Calculated properties

r2SCAN+rVV10 gives the reaction O-H* + CoCp2 → O-Co(C5H5)* + CpH (first ligand exchange) on hydroxylated monoclinic HfO2(-111) with 2.3×10¹⁴ cm⁻² terminal and 2.3×10¹⁴ cm⁻² bridging OH groups (lateral cell area of 1.31 nm²) (remark: this method missed its lab check on barriers; a higher saddle may lie on the way; a spin crossing wasn't calculated; the barrier may be largely the molecule's release from another site) an activation energy with respect to the adsorbed reactant of 1.24 eV, a relative energy of the transition state (zero = separated reactants) of 0.22 eV, an activation energy of the reverse reaction starting from the adsorbed products of 0.36 eV and an overall reaction barrier, maximum energy rise from any state to a subsequent state, including product desorption of 1.24 eV.
rev-vdW-DF2 predicts that the band of the bend of OH bonded to Mo and Si (one mode per cell) at the reacting site after the step O-MoOCl3* + H → O-MoOCl2* + HCl (earlier: MoOCl4 binds at O-H and loses Cl as HCl) on OH-terminated α-cristobalite SiO2(101) with 4.9 single Si-OH groups per nm² (A_cell = 1.6 nm²) (remark: such values missed their lab check in r2SCAN+rVV10; the product may have lower forms) has an ω_harm of 1082 cm^-1.